[NEVPT2] rhombohedral Sc₃GaO₆ (R3̄): energy of the ⁴T2 crystal-field band of trivalent chromium = 2.199 eV, ⁴A2→⁴T1(F) transition energy of Cr³⁺ = 3.23 eV
[NEVPT2] 3R-AgScO₂: energy of the ⁴T2 crystal-field band of trivalent chromium = 2.095 eV, ⁴A2→⁴T1(F) transition energy of Cr³⁺ = 3.11 eV